Computed values

We ran r2SCAN+rVV10 with HSE06 band edges on I-42d AgGaTe2(110) on Fm-3m SrO(100) and found that its valence offset (film less substrate) is 1.84 eV and its conduction offset (film less substrate) is -1.87 eV.
When GaAs (110) (F-43m) with a LaGaO3 (100) (Pnma) overlayer is calculated with r2SCAN+rVV10 with HSE06 band edges, the valence offset (film less substrate) is -4.05 eV and the conduction offset (film less substrate) is 0.153 eV.
We ran r2SCAN+rVV10 with HSE06 band edges on P63/mmc MoTe2(0001) on Fm-3m K2Pt(111) and found that its valence offset (film less substrate) is -0.744 eV and its conduction offset (film less substrate) is -1.36 eV.
We ran r2SCAN+rVV10 with HSE06 band edges on CuGaS2 (101) (I-42d) with an InGaP2 (112) (P-4m2) [zincblende (110)] overlayer, fit 2 and found that its valence offset (film less substrate) is 0.204 eV and its conduction offset (film less substrate) is -0.199 eV.
When ZnAl2O4 (100) (Fd-3m) with a ZnIn2Se4 (100) (I-4) overlayer is calculated with r2SCAN+rVV10 with HSE06 band edges, the valence offset (film less substrate) is 2.86 eV and the conduction offset (film less substrate) is -1.36 eV.
When Hg3S2Cl2 (100) (I2_13) with an OsAl2 (001) (I4/mmm) overlayer is calculated with r2SCAN+rVV10 with HSE06 band edges, the valence offset (film less substrate) is 2.29 eV and the conduction offset (film less substrate) is 0.244 eV.
We ran r2SCAN+rVV10 with HSE06 band edges on CuInSe2 (110) (I-42d) with a LaCuOSe (102) (P4/nmm) overlayer and found that its valence offset (film less substrate) is 0.0815 eV and its conduction offset (film less substrate) is 1.96 eV.
When InP (110) (F-43m) with a MnTiO3 (10-14) (R-3) overlayer is calculated with r2SCAN+rVV10 with HSE06 band edges, the valence offset (film less substrate) is -1.11 eV and the conduction offset (film less substrate) is 0.860 eV.
Measurements on the interface of GaN with Si3N4 find a valence band offset of 0.6 eV (Si3N4's edge is the higher, MBE film, in situ XPS). Measurements on the interface of GaN with Si3N4 (amorphous) find a conduction band offset of 2.3 eV (Si3N4's edge is the higher, approximate, nominal SiN, LPCVD film). We ran r2SCAN+rVV10 with HSE06 band edges on GaN (11-20) (P6_3mc) with a Si3N4 (10-10) (P31c) overlayer and found that its valence offset (film less substrate) is 0.389 eV and its conduction offset (film less substrate) is 3.33 eV.
When Pnma YScO3(110) on R-3m GeSb2Te4(0001) is calculated with r2SCAN+rVV10 with HSE06 band edges, the valence offset (film less substrate) is -1.80 eV and the conduction offset (film less substrate) is 4.27 eV.
When YSF (10-10) (P6_3/mmc) with an AlP (110) (F-43m) overlayer is calculated with r2SCAN+rVV10 with HSE06 band edges, the valence offset (film less substrate) is 0.640 eV and the conduction offset (film less substrate) is -0.628 eV.
We ran r2SCAN+rVV10 with HSE06 band edges on CuInSe2 (101) (I-42d) with a BaPdS2 (010) (Cmcm) overlayer, fit 2 and found that its valence offset (film less substrate) is -0.196 eV and its conduction offset (film less substrate) is 0.265 eV.